trigonal CrTiNbN3 (No. 156) ((10-10) in-plane biaxial strain of +2.25%, no out-of-plane cell relaxation) was studied in PBEsol, where its DOS within ~0.2 eV of E_F equals 0.404 states/eV per atom, its near-E_F spin polarization equals -6.72 %, its max. atomic spin moment m_s equals 2.088 μ_B, its elastic strain energy equals 18.85 meV/atom and its average of the two in-plane principal stresses (tension taken as positive) equals 13.79 GPa.